Within transition-state theory on r²SCAN+rVV10, the reaction NH3 → NH2* + H* (dissociative adsorption) on unpassivated Cu(111) surface (0.88 nm² slab cell) (remark: this method missed its lab check on barriers) is found to have a log rate (base 10, s⁻¹ per free site) with the gas at 1 Torr as the initial state, at 200 °C of -4.3, a log rate (base 10, s⁻¹ per free site) with the gas at 1 Torr as the initial state, at 300 °C of -3.0, a log rate (base 10, s⁻¹ per free site) with the gas at 1 Torr as the initial state, at 400 °C of -2.1, a log10(k/s⁻¹) from the adsorbed state at 100 °C of -6.3, a log10(k/s⁻¹) from the adsorbed state at 200 °C of -2.4 and a log10(k/s⁻¹) from the adsorbed state at 300 °C of 0.2.